Formula  Space group  Functional  Remark  Long-wavelength transverse optical (TO) phonon frequency [cm^-1]  observed
cubic strontium titanium trioxide  -  optB88-vdW  the highest polar mode's  527  -
zinc-blende HgSe  F-43m  PET-OMAD, harmonic, on a structure that the potential relaxed and DFT didn't  -  125  zone-centre TO phonon 121 cm⁻¹ (cubic)
layered perovskite distrontium titanate  -  r2SCAN  the highest polar mode's  545  -
fluorite cadmium difluoride  Fm-3m  vdW-DF-cx  -  217  zone-centre TO phonon 206 cm⁻¹ (fluorite, 298 K)
zinc-blende copper monochloride  -  HSEsol  -  170  zone-centre TO phonon 165 cm⁻¹ (γ)
wurtzite cadmium monosulfide  -  HSEsol  the highest polar mode's  242  zone-centre TO phonon 228 cm⁻¹ (wurtzite, A1 (E parallel to c))
copper(I) chromite (CuCrO2)  R-3m  r2SCAN+U, with HSE06's ε∞  the highest polar mode's  693  -
β-Bi2Mo2O9  -  revPBE+D3  D3 may have made this false; the highest polar mode's  900  -